Q: What does r2SCAN meta-GGA give for an ordered alloy with Mn on 1 of 8 Ti sites in TiN (Fm-3m, cubic) (neutral Ti7MnN8 cell of symmetry Fm-3m, in tension along [100], other stresses relaxed)?
A: The separation of the manganese–nitrogen neighbours most extended by the load at 0% applied tensile strain is 2.167 Å, the separation of the manganese–nitrogen neighbours most extended by the load at 1% applied tensile strain is 2.193 Å, the separation of the manganese–nitrogen neighbours most extended by the load at 2.5% applied tensile strain is 2.234 Å, the separation of the manganese–nitrogen neighbours most extended by the load at 5% applied tensile strain is 2.304 Å, the separation of the manganese–nitrogen neighbours most extended by the load at 7.5% applied tensile strain is 2.373 Å and the separation of the manganese–nitrogen neighbours most extended by the load at 10% applied tensile strain is 2.443 Å.